Simulation summary

DFT-r2SCAN predicts that monoclinic O₂Zr (P2₁/c) (baddeleyite-type, a < b < c setting, β = 99°, fully relaxed uniaxial tension in the [100] direction) has a Zr-O bond length (most elongated bond of this type) under a tensile strain of 0% of 2.067 angstrom, a Zr-O bond length (most elongated bond of this type) under a tensile strain of 1% of 2.076 angstrom, a Zr-O bond length (most elongated bond of this type) under a tensile strain of 2.5% of 2.090 angstrom, a Zr-O bond length (most elongated bond of this type) under a tensile strain of 5% of 2.115 angstrom, a Zr-O bond length (most elongated bond of this type) under a tensile strain of 7.5% of 2.142 angstrom and a Zr-O bond length (most elongated bond of this type) under a tensile strain of 8.8% of 2.157 angstrom.